Simulation summary

formula  symmetry  theory  result
tetragonal Eu₂RhAl₄Ge₂  I4/mmm  r2SCAN  first-neighbor distance r(Rh–Al) 2.51 Å; first-neighbor distance r(Al–Ge) 2.75 Å; first-neighbor distance r(Eu–Ge) 3.07 Å
hexagonal VNiAs  P-62m  r2SCAN  first-neighbor distance r(Ni–As) 2.32 Å; first-neighbor distance r(V–As) 2.52 Å
monoclinic Mg₅Ag₂Ga₂  C2/m  r2SCAN  smallest gallium–gallium separation d_min 2.62 Å; first-neighbor distance r(Mg–Ga) 2.78 Å; first-neighbor distance r(Ag–Ga) 2.79 Å; smallest magnesium–magnesium separation d_min 2.95 Å
monoclinic FeIr₂Zn  C2/m  r2SCAN  first-neighbor distance r(Fe–Ir) 2.60 Å; first-neighbor distance r(Ir–Zn) 2.62 Å
tetragonal TiPd₄Zn₂Sn  P4/mmm  r2SCAN  first-neighbor distance r(Pd–Zn) 2.68 Å; first-neighbor distance r(Ti–Pd) 2.68 Å; first-neighbor distance r(Pd–Sn) 2.74 Å
RbAgNb4P2S20  P1  r2SCAN+rVV10  first-neighbor distance r(P–S) 2.00 Å; smallest sulfur–sulfur separation d_min 2.03 Å; first-neighbor distance r(Ag–S) 2.47 Å; first-neighbor distance r(Nb–S) 2.49 Å; first-neighbor distance r(Rb–S) 3.37 Å
La2Sc3Ga4  P21/c  r2SCAN  smallest gallium–gallium separation d_min 2.63 Å; first-neighbor distance r(Sc–Ga) 2.86 Å; first-neighbor distance r(La–Ga) 3.11 Å
monoclinic K₃Pu₂ZrSe₆  C2/m  r2SCAN+rVV10  first-neighbor distance r(Zr–Se) 2.75 Å; first-neighbor distance r(Pu–Se) 2.93 Å; first-neighbor distance r(K–Se) 3.22 Å
tetragonal Y₂Pt₃GaSn₄  P-4m2  r2SCAN  first-neighbor distance r(Pt–Sn) 2.56 Å; first-neighbor distance r(Ga–Sn) 2.70 Å; first-neighbor distance r(Y–Sn) 3.28 Å
rhombohedral Y₂InS  R-3m  r2SCAN+rVV10  first-neighbor distance r(Y–S) 2.74 Å; first-neighbor distance r(Y–In) 3.17 Å
monoclinic Cs₂KUS₄  P2/m  r2SCAN+rVV10  first-neighbor distance r(U–S) 2.53 Å; first-neighbor distance r(K–S) 3.10 Å; first-neighbor distance r(Cs–S) 3.36 Å
Y2Al3Ge  Pmm2  r2SCAN  first-neighbor distance r(Al–Ge) 2.45 Å; smallest aluminum–aluminum separation d_min 2.47 Å; first-neighbor distance r(Y–Al) 3.17 Å; first-neighbor distance r(Y–Ge) 3.17 Å
rhombohedral Sr₃Ce(CO₃)₃(PO₄)  R3m  r2SCAN+U  first-neighbor distance r(C–O) 1.28 Å; first-neighbor distance r(P–O) 1.53 Å; first-neighbor distance r(Ce–O) 2.39 Å; first-neighbor distance r(Sr–O) 2.50 Å
trigonal Sr₃NiRu₂O₉  P-3m1  r2SCAN+U  first-neighbor distance r(Ru–O) 1.90 Å; first-neighbor distance r(Ni–O) 2.02 Å; first-neighbor distance r(Sr–O) 2.75 Å
tetragonal Sc₂RuAu  P4/mmm  r2SCAN  first-neighbor distance r(Sc–Ru) 2.77 Å; first-neighbor distance r(Sc–Au) 2.93 Å
orthorhombic Er₃Ga₅  Pnma  r2SCAN  smallest gallium–gallium separation d_min 2.60 Å; first-neighbor distance r(Er–Ga) 2.81 Å
Ca2PtGe2  C2/m  r2SCAN  first-neighbor distance r(Pt–Ge) 2.52 Å; smallest germanium–germanium separation d_min 2.57 Å; first-neighbor distance r(Ca–Ge) 3.06 Å
tetragonal Ti₅TaOs₄  P4/mmm  r2SCAN  first-neighbor distance r(Ti–Os) 2.65 Å; first-neighbor distance r(Ti–Ta) 2.85 Å
monoclinic Hg₂Tl₆SeS₂  C2/m  r2SCAN+rVV10  first-neighbor distance r(Tl–S) 2.89 Å; first-neighbor distance r(Tl–Se) 3.01 Å; first-neighbor distance r(Hg–Tl) 3.18 Å
orthorhombic Pd₄Se  Fdd2  r2SCAN  first-neighbor distance r(Pd–Se) 2.44 Å
Ca4GaSb  Pnma  r2SCAN  first-neighbor distance r(Ca–Ga) 3.03 Å; first-neighbor distance r(Ca–Sb) 3.11 Å
monoclinic La₃Au₂Zn₄  C2/m  r2SCAN  smallest zinc–zinc separation d_min 2.59 Å; first-neighbor distance r(Au–Zn) 2.68 Å; first-neighbor distance r(La–Zn) 3.21 Å
triclinic Zr₂ON₂  P1  r2SCAN  first-neighbor distance r(Zr–N) 2.10 Å; first-neighbor distance r(Zr–O) 2.13 Å
tetragonal Y₂AgAu₂  P4/mbm  r2SCAN  first-neighbor distance r(Y–Au) 2.90 Å; first-neighbor distance r(Ag–Au) 3.06 Å